Computed values

the Zr-Ta-Rh compound Zr2TaRh (space group P4/mmm) was studied in r2SCAN meta-GGA, where its (ρλ)_max (worst transport axis) equals 20.1 ×10⁻¹⁶ Ω m². Within r2SCAN meta-GGA, the Pt-Ag compound Pt4Ag7 (space group Cm) is found to have a (ρλ)_max (worst transport axis) of 23.1 ×10⁻¹⁶ Ω m². Within r2SCAN meta-GGA, strontium palladium phosphide (Sr4Pd5P5) (space group Cmcm) is found to have a (ρλ)_max (worst transport axis) of 41.5 ×10⁻¹⁶ Ω m². Within r2SCAN meta-GGA, Sc3FePd2 (space group P4/mmm) is found to have a (ρλ)_max (worst transport axis) of 16.6 ×10⁻¹⁶ Ω m² and a spin polarization of the current of 43 %.